GeAsSe (Pnna), Bi on Se's site
functional: HSE06
remark: spin-orbit coupling matters here, and is left out; not checked against measurements
donor level (+/0) above Ev: 0.81 eV
donor level (+/0) below Ec: 1.48 eV
acceptor level (0/-) above Ev: 1.53 eV
acceptor level (0/-) below Ec: 0.76 eV

orthorhombic silicon carbodiimide nitride (Si2CN4) (#41), indium-on-carbon substitution (In_C)
functional: G₀W₀@r2SCAN + r2SCAN relaxation energies
remark: the host's gap may be too narrow; not converged with the cell's size; not checked against measurements
double donor level (2+/+) above Ev: 1.54 eV

tetragonal GaAlSb2 (#115), rhodium-on-aluminum substitution (Rh_Al), chemically ordered alloy
functional: HSE06
remark: spin-orbit coupling matters here, and is left out; less sure for a partly filled d or f shell; a charge may not be stable
double acceptor level (-/2-) above Ev: 0.97 eV
double acceptor level (-/2-) below Ec: 0.13 eV

wurtzite aluminum nitride, pair made of a gallium-on-aluminum substitution and a missing aluminum atom (Ga_Al–v_Al), M_tot = 2 μ_B at q = +1, M_tot = 3 μ_B at q = 0
functional: DD-r2SCAN
remark: may be a broken-symmetry spin state
donor level (+/0) above Ev: 1.66 eV
donor level (+/0) below Ec: 4.98 eV

rhombohedral Bi2Se3 (R-3m), interstitial Ta
functional: DD-RSH-CAM
remark: a lower state may be missing; spin-orbit coupling matters here, and is left out; less sure for a partly filled d or f shell; an unsure finite-size correction; a charge may not be stable; this method missed its lab check
transition level (5+/4+) above Ev: 0.38 eV
transition level (5+/4+) below Ec: 0.36 eV

tetragonal zirconium silicate (ZrSiO4) (#141), gold interstitial (Au_i)
functional: r2SCAN with HSE06 band edges
remark: a lower state may be missing; spin-orbit coupling matters here, and is left out; less sure for a partly filled d or f shell; a charge may not be stable; the carriers may be the host's own; an unsure finite-size correction; the host's gap may be too narrow
transition level (4+/3+) above Ev: 0.14 eV
transition level (4+/3+) below Ec: 6.31 eV

o-hafnium oxide (#29), pair made of a nitrogen-on-oxygen substitution and a scandium-on-hafnium substitution (N_O–Sc_Hf), ground-state structure at each charge state q
functional: DD-r2SCAN
remark: its two charges lie on unlike sites or axes; not checked against measurements
double donor level (2+/+) above Ev: 2.12 eV
linear pressure coefficient of ε(+2/+1) − E_VBM: 6 meV/GPa
pressure coefficient of the energy separation from the (+2/+1) level up to the CBM: 5 meV/GPa

zinc-blende CdS (F-43m), K on Cd's site
functional: r2SCAN with HSE06 band edges + a polaron self-interaction correction
remark: a charge may not be stable; this method missed its lab check
acceptor level (0/-) above Ev: 0.72 eV
acceptor level (0/-) below Ec: 1.38 eV

beryllium interstitial in methylated silica glass (SiCOH) with two methyls per three silicon atoms, ground-state site in each structural model, averaged over models
functional: r2SCAN+rVV10 on r2SCAN geometries
remark: not checked against measurements; the glass is a bond-switching model
transition level (2+/0) above Ev: 2.74 eV

4H-SiC (P63mc), Al on Si's site next to Al on Si's site, on the quasi-cubic site of Si and the quasi-cubic site of Si, net spin 2 μB at charge 0 and 1 μB at charge -1, in a metastable form at charge -1
functional: HSE06
remark: the spin is unsure
acceptor level (0/-) above Ev: 0.13 eV
acceptor level (0/-) below Ec: 3.01 eV

interstitial gallium impurity in amorphous hydrogenated silicon-rich nitride (SiN:H, 13% H), ground-state site in each structural model, averaged over models
functional: DD-PBE0 on r2SCAN geometries
remark: not checked against measurements; the glass is a bond-switching model; a charge between them is left out, as it didn't stay on the guest
transition level (3+/+) above Ev: 0.22 eV

an extra Sb atom in hydrogenated amorphous silicon, with 10% H, mean over cells' lowest sites
functional: r2SCAN+rVV10 on r2SCAN geometries
remark: not checked against measurements; a learned potential made the glass; a charge between them is left out, as it didn't stay on the guest
transition level (+/-) above Ev: 0.61 eV

cubic MgZn3Se4 (#215), fluorine interstitial (F_i), chemically ordered alloy
functional: HSE06
remark: a lower state may be missing; the host's gap may be too narrow; this method missed its lab check
transition level (+/-) above Ev: 0.62 eV
transition level (+/-) below Ec: 2.02 eV

cubic zinc telluride, carbon interstitial (C_i)
functional: DD-RSH-CAM
remark: a lower state may be missing; spin-orbit coupling matters here, and is left out; this method missed its lab check
double acceptor level (-/2-) above Ev: 1.86 eV
double acceptor level (-/2-) below Ec: 0.95 eV

substitutional defect (OH2)_S in an unsupported 2H-MoS2 monolayer
functional: r2SCAN+rVV10 + spin-orbit coupling
remark: the same atoms are lower as another defect; such values missed their lab check
double donor level (2+/+) above Ev: 0.13 eV
double donor level (2+/+) below Ec: 1.60 eV
(+2/+1) transition level referenced to vacuum: -6.00 eV
donor level (+/0) above Ev: 0.44 eV
donor level (+/0) below Ec: 1.29 eV
(+1/0) transition level referenced to vacuum: -5.69 eV

cubic calcium fluoride (CaF2) (#225), hydrogen interstitial (H_i), M_tot = 0 μ_B at q = +1, M_tot = 1 μ_B at q = 0
functional: DD-r2SCAN
remark: one charge is never the lowest (negative U)
donor level (+/0) above Ev: 8.49 eV
donor level (+/0) below Ec: 4.27 eV

diamond cubic silicon (#227), pair made of a substitutional bismuth atom and a substitutional sulfur atom (Bi_Si–S_Si), ground-state structure at each charge state q
functional: DD-r2SCAN
donor level (+/0) above Ev: 0.94 eV
linear pressure coefficient of ε(+1/0) − E_VBM: -5 meV/GPa
pressure coefficient of the energy separation from the (+1/0) level up to the CBM: -12 meV/GPa

bromellite (beryllium oxide), fluorine-on-oxygen substitution (F_O), M_tot = 1 μ_B at q = 0, M_tot = 0 μ_B at q = -1
functional: HSE06
remark: one charge is never the lowest (negative U)
acceptor level (0/-) above Ev: 7.35 eV
acceptor level (0/-) below Ec: 2.21 eV

an extra Ir atom in amorphous La2O3, mean over cells' lowest sites
functional: r2SCAN
remark: not checked against measurements; a learned potential made the glass; charge or spin leaves the guest in some cells
donor level (+/0) above Ev: 2.54 eV

β-Si3N4 (P63/m), Mg on Si's site next to Ti on Si's site, net spin 1 μB at charge +1 and 0 μB at charge 0
functional: DD-r2SCAN
donor level (+/0) above Ev: 0.73 eV
donor level (+/0) below Ec: 6.22 eV

monoclinic Al7BN8 (#8), rhenium-on-aluminum substitution (Re_Al), ordered alloy, Wyckoff position 4b, coordinated by 4 N at an average distance of 1.90 Å
functional: HSE06
remark: spin-orbit coupling matters here, and is left out; less sure for a partly filled d or f shell; a charge may not be stable; the carriers may be the host's own; the host's gap may be too narrow
triple acceptor level (2-/3-) above Ev: 4.95 eV
triple acceptor level (2-/3-) below Ec: 0.09 eV

wurtzite gallium nitride, pair made of a boron-on-gallium substitution and a missing nitrogen atom (B_Ga–v_N), μ_tot(q = +2) = 1 μB, μ_tot(q = +1) = 0 μB, q = +1 in a metastable atomic configuration
functional: DD-r2SCAN
remark: one charge is never the lowest (negative U)
double donor level (2+/+) above Ev: 0.96 eV
double donor level (2+/+) below Ec: 2.73 eV

zinc-blende SiGe, pair made of a boron-on-silicon substitution and a missing silicon atom (B_Si–v_Si), alloy with ordered site occupancy, spin-only moment 2 μ_B at charge state -1, 1 μ_B at charge state -2
functional: r2SCAN
remark: the spin is unsure; the pair isn't bound at some charges; this method missed its lab check
double acceptor level (-/2-) above Ev: 0.59 eV
double acceptor level (-/2-) below Ec: 0.19 eV

rhombohedral yttrium oxyfluoride, platinum-on-yttrium substitution (Pt_Y)
functional: G₀W₀@r2SCAN + r2SCAN relaxation energies
remark: spin-orbit coupling matters here, and is left out; less sure for a partly filled d or f shell; the carriers may be the host's own; a charge may not be stable; the host's gap may be too narrow; not converged with the cell's size; not checked against measurements
triple donor level (3+/2+) above Ev: 0.66 eV

cubic InAl3P4 (#215), tin-on-phosphorus substitution (Sn_P), chemically ordered alloy
functional: DD-RSH-CAM
remark: this method missed its lab check
donor level (+/0) above Ev: 0.66 eV
donor level (+/0) below Ec: 1.89 eV
acceptor level (0/-) above Ev: 1.19 eV
acceptor level (0/-) below Ec: 1.36 eV

a vacancy of Sn in free-standing monolayer 1T-SnSe2
functional: rev-vdW-DF2
remark: the same atoms are lower as another defect; such values missed their lab check
transition level (2+/0) above Ev: 0.13 eV
transition level (2+/0) below Ec: 0.58 eV
(+2/0) transition level referenced to vacuum: -6.04 eV

inverse spinel zinc orthostannate (#91), yttrium-on-tin substitution (Y_Sn)
functional: r2SCAN with HSE06 band edges + a polaron self-interaction correction
remark: may be too deep; a charge may not be stable; less sure for a partly filled d or f shell; the host's gap may be too narrow; the carriers probably lie mostly on the host's atoms; this method missed its lab check
acceptor level (0/-) above Ev: 0.95 eV
acceptor level (0/-) below Ec: 2.32 eV

pair of Cl-on-Se defects facing each other across a suspended 2H-WSe2 monolayer
functional: rev-vdW-DF2
remark: such values missed their lab check
double donor level (2+/+) above Ev: 0.12 eV
double donor level (2+/+) below Ec: 1.48 eV
(+2/+1) transition level referenced to vacuum: -5.19 eV
donor level (+/0) above Ev: 0.40 eV
donor level (+/0) below Ec: 1.20 eV
(+1/0) transition level referenced to vacuum: -4.92 eV

h-BN (P63/mmc), vacancy of B, net spin 2 μB at charge -1 and 1 μB at charge -2
functional: DD-r2SCAN
double acceptor level (-/2-) above Ev: 4.69 eV
double acceptor level (-/2-) below Ec: 2.05 eV

periclase (magnesium oxide), missing magnesium atom (v_Mg), M_tot = 3 μ_B at q = +1, M_tot = 2 μ_B at q = 0
functional: r2SCAN
remark: one charge would lose its carrier to a band; depends on the cell's size; this method missed its lab check
donor level (+/0) above Ev: -0.08 eV
donor level (+/0) below Ec: 5.78 eV

Pb_Te point defect in suspended monolayer 2H-MoTe2
functional: rev-vdW-DF2
remark: such values missed their lab check
double acceptor level (-/2-) above Ev: 1.45 eV
double acceptor level (-/2-) below Ec: -0.34 eV
(-1/-2) transition level referenced to vacuum: -3.63 eV

alpha-alumina (#167), pair made of a magnesium-on-aluminum substitution and a missing oxygen atom (Mg_Al–v_O), M_tot = 0 μ_B at q = +1, M_tot = 1 μ_B at q = 0
functional: HSE06
donor level (+/0) above Ev: 3.92 eV
donor level (+/0) below Ec: 4.19 eV